DFT results

SrMg2Y [Fm-3m] was studied in PBEsol, where its elastic-constant Debye temperature TD equals 243.2 K.
Experimentally, Zn2SiO4 (willemite, R-3) has a Debye temperature of 815 K (298 K, calorimetric, effective value from room-temperature heat capacity). Zn2SiO4 [I-42m] was studied in PBEsol, where its elastic-constant Debye temperature TD equals 413.6 K.
Mg3Pd3Zn2 [Immm, no. 71] was studied in PBEsol, where its elastic-constant Debye temperature TD equals 336.7 K.
Within PBEsol, ordered Pd5Zn0.5Cd0.5 [C2/m, no. 12] is found to have an elastic-constant Debye temperature TD of 298.0 K.